formula  system  theory  remark  result
gaseous CuCp(CO)  name: carbonyl(cyclopentadienyl)copper  binary-encounter-Bethe (BEB) theory on Hartree-Fock orbitals with an ωB97M-V threshold  not checked against measurements; Hartree-Fock's electronic state may differ from DFT's  total EI cross section (70 eV) 15.1 Å²; total EI cross section (100 eV) 15.3 Å²; total EI cross section (200 eV) 13.1 Å²; total EI cross section (500 eV) 8.36 Å²; total EI cross section (1000 eV) 5.28 Å²
an extra Mo atom in amorphous AlN  mean over cells' lowest sites  PBEsol on r²SCAN geometries  not checked against measurements; a learned potential made the glass  (4+/3+) charge transition level above the VBM 0.21 eV; (3+/2+) charge transition level above the VBM 0.49 eV; (2+/+) charge transition level above the VBM 1.00 eV
Si–N scission reaction between F⁻ and a water-solvated silicon nitride cluster (Si(NH2)F2-NH2)  microsolvated by 3 extra waters, 1 mol/L etchant, associative route  DLPNO-CCSD(T)/CBS//B3LYP-D4 plus ωB97M-V/SMD solvation  this method missed its lab check  Gibbs energy of the seventh transition state relative to the separated reactants (Si-N breaks, 25 °C) 7.7 kJ/mol; G(product complex) − G(separated reactants) at 25 °C -61.9 kJ/mol
otherwise H-passivated Si(001)-(2×1) surface  band of the bend of SiH bonded to B and two Si (mixed with the rock of BH2 bonded to Ge and Si; one mode per cell) at the reacting site after the step BH3(g) → BH2* + H* (at the two atoms of one dimer (bare Si and bare Ge)), computational cell 2.4 nm² in area  r²SCAN+rVV10  the product may have lower forms  contribution of the assigned motion to the band 68 %
dissociation step *CHC(C)O → *CCO + *CH on the (211) facet of Rh  -  optB88-vdW//rev-vdW-DF2  not checked against measurements  energy of reaction with all species adsorbed separately -0.31 eV
Si36F8O68 model of FSG (SiOF) containing 7 atom % F  one H2 molecule, bottleneck of one cell, ring = 8 Si + 8 O, d(bottleneck center–nearest atom) = 2.4 Å in the unperturbed host, guest–host d_min = 2.51 Å for H···O  rev-vdW-DF2 on r²SCAN+rVV10 geometries  not checked against measurements; the glass is a bond-switching model  overall permeation barrier along the optimal minimum-energy path (MEP) through the glass, referenced to the isolated gas species 0.13 eV; diffusion barrier (highest point on the lowest-barrier path through the glass, relative to the lowest-energy site) 0.23 eV
aqueous Si-N bond scission in Si(NH2)2(OH)-N(SiH3)2 (a cluster representing silicon nitride) by HF in the presence of H3O⁺  reactants plus 3 explicit H2O, preformed etchant complex conc. 1 M, associative mechanism  LC-ωPBE-D3(BJ)/SMD//B3LYP-D4  this method missed its lab check  Gibbs energy ΔG at 25 °C of the third intermediate (an adduct) referenced to infinitely separated reactants -101.4 kJ/mol; free energy of the adduct INT4 relative to the isolated reactants at 25 °C -91.6 kJ/mol; ΔG(TS5) vs. separated reactants (2 H transfers, 25 °C) -60.9 kJ/mol; ΔG of the fifth intermediate (adduct) vs. separated reactants at 25 °C -105.3 kJ/mol; ΔG‡ of the Si-N bond-breaking transition state TS6 with respect to the separated reactants at 25 °C -82.4 kJ/mol; G(product complex) − G(separated reactants) at 25 °C -136.5 kJ/mol
an isolated pair of neutral Na and Xe atoms  lowest electronic state found, relative to the separate atoms  scalar-relativistic PBE0  not checked against measurements  E_int at R = 0.6 Å 675.0 eV; E_int at R = 0.7 Å 422.3 eV; E_int at R = 0.8 Å 263.3 eV; E_int at R = 0.9 Å 165.7 eV; E_int at R = 1 Å 107.6 eV; E_int at R = 1.1 Å 72.71 eV
amorphous indium zinc oxide with an atomic In:Zn ratio of 1:2  Zn atom (with a share of the trapped electrons; neighbours O at 1.95, 1.96 and 2.07 Å; nearest metal In at 2.58 Å; 3.04 Å from the defect) at interstitial H (charge -1; as a hydroxyl; nearest metals Zn at 2.3 Å, Zn at 2.4 Å, Zn at 2.5 Å, In at 2.8 Å and Zn at 3.0 Å)  LAK ΔSCF on r²SCAN geometries  not checked against measurements; a learned potential made the glass; metals trap two of the electrons, and in HSE06 such forms are almost never as stable as charge +1; without the cell's charged background, about 0.2 eV higher per unit of positive charge  Zn 2p XPS binding energy shift vs. the mean over Zn atoms in the defect-free film -0.10 eV
clean Ge(001)-2×1 whose outermost atomic layer is Si  reaction AsH3(g) → AsH2* + H* (dissociative adsorption) at the two atoms of one dimer (bare Si and bare Si), slab model with a 2.56 nm² lateral cell  transition-state theory on RPBE//r²SCAN+rVV10  r2SCAN+rVV10 missed its lab check on barriers  log10(rate/s⁻¹) per free site from the gas at 1 Torr, 300 °C 1.0; log10(rate/s⁻¹) per free site from the gas at 1 Torr, 400 °C 1.2; log10(rate/s⁻¹) per free site from the gas at 1 Torr, 500 °C 1.4; log10 k (s⁻¹) for barrier crossing from the adsorbed state, 300 °C 8.9; log10 k (s⁻¹) for barrier crossing from the adsorbed state, 400 °C 9.5; log10 k (s⁻¹) for barrier crossing from the adsorbed state, 500 °C 9.9
reaction iPr-amd* → CH3CH(CH3)NC(CH2)NCH(CH3)CH3* + H* on Si-terminated NiSi2(111)  iPr-amd: N,N'-diisopropylacetamidinate  r²SCAN+rVV10//rev-vdW-DF2  not checked against measurements  energy of reaction with all species adsorbed separately -0.20 eV
isolated Ag⁰–Pb⁰ atom pair  energetically lowest electronic state obtained  scalar-relativistic r²SCAN  -  HOMO level at 0.4 Å separation -3.20 eV; HOMO level at 0.45 Å separation -5.46 eV; HOMO level at 0.5 Å separation -5.52 eV; HOMO level at 0.6 Å separation -2.43 eV; HOMO level at 0.7 Å separation -3.17 eV; HOMO level at 0.8 Å separation -4.32 eV
reaction cyclo[C(CH2CH3)(SiCl)CHCHCHCH]* → cyclo[C(CH2CH3)(Si)CHCHCHCH]* + Cl* on Ni/Si-terminated NiSi(010) (axes b < a < c)  -  rev-vdW-DF2  -  dTS(Si-Cl), breaking bond 2.49 Å; modulus of the imaginary harmonic frequency of the transition structure on a rigid slab 102 cm^-1; net Bader charge on the adsorbate in the activated complex -1.38 e; ZPE(TS) − ZPE(reactant state) -0.03 eV
the reaction dmap* → CH3N(CH3)CH2C(CH3)O* + H* on Al/Ni-terminated NiAl(110)  dmap: 1-dimethylamino-2-propoxide  RPBE//rev-vdW-DF2  not checked against measurements  energy of reaction with all species adsorbed separately 0.83 eV
gaseous P(OH)  name: hydroxophosphorus  ωB97M-V without VV10//ωB97X-D3(BJ)  not checked against measurements  mean static electronic polarizability volume α′ 4.83 Å^3
gaseous SnH2(OH)  name: dihydrido(hydroxo)tin  CCSD(T)//ωB97X-D3(BJ)  not checked against measurements  IE_v 8.34 eV; ionization energy (adiabatic) 7.46 eV; VEA 1.44 eV; electron affinity E(optimized neutral) − E(optimized anion) 2.10 eV; anion VDE 2.70 eV